monoclinic HfO2 (space group P21/c) by r2SCAN+D3(BJ) -> mean electronic relative permittivity 4.541, long-wavelength refractive index (mean over directions) 2.131; vs expt.: HfO2 (monoclinic, P21/c): refractive index = 1.88 (film, at 630 nm, sputtered 120 min, 410 nm thick, spectrophotometry); HfO2 (phase not stated): electronic permittivity = 4 (refractive index squared)
ZnCN2 (space group I-42d), -1% uniaxial strain along [110] by r2SCAN+D3(BJ)-ATM -> mean electronic relative permittivity 3.480, long-wavelength refractive index (mean over directions) 1.865
AuGaTe2 (space group P1, No. 1) by r2SCAN meta-GGA (remark: doubtful: it relaxed to a cell whose proportions differ from the given one's by over 8%) -> mean electronic relative permittivity 9.778, long-wavelength refractive index (mean over directions) 3.127
Ba2SeS2 (space group C2/m) by r2SCAN meta-GGA -> mean electronic relative permittivity 5.570, long-wavelength refractive index (mean over directions) 2.360
post-perovskite MgGeO3 (space group Cmcm) by r2SCAN meta-GGA -> mean electronic relative permittivity 3.648, long-wavelength refractive index (mean over directions) 1.910; vs expt.: MgGeO3 (phase not stated): refractive index = 1.755 (at 589 nm, middle principal value)
Cd3Al3Sb2AsSe3 (space group Cm, No. 8) by r2SCAN meta-GGA (remark: doubtful) -> mean electronic relative permittivity 7.981, long-wavelength refractive index (mean over directions) 2.825
RbNaTiO3 (space group Cmcm, No. 63) by DFT (PBEsol) -> mean electronic relative permittivity 3.417, long-wavelength refractive index (mean over directions) 1.849
BaSrSi8O18 (space group P312) by DFT (PBEsol) -> mean electronic relative permittivity 2.898, long-wavelength refractive index (mean over directions) 1.702, birefringence (extraordinary less ordinary index) -0.020
BeZnCdS2Se (space group P21) by r2SCAN meta-GGA -> mean electronic relative permittivity 5.677, long-wavelength refractive index (mean over directions) 2.383
Sr4Ca2P3At3 (space group C2/m, No. 12) by DFT (PBEsol) -> mean electronic relative permittivity 6.413, long-wavelength refractive index (mean over directions) 2.532
GaAl4N5 (space group I-4, No. 82) by r2SCAN meta-GGA -> mean electronic relative permittivity 4.466, long-wavelength refractive index (mean over directions) 2.113, birefringence (extraordinary less ordinary index) -0.001
Zn4S2SeTe (space group I-42m) by DFT (PBEsol) (remark: doubtful) -> mean electronic relative permittivity 7.261, long-wavelength refractive index (mean over directions) 2.695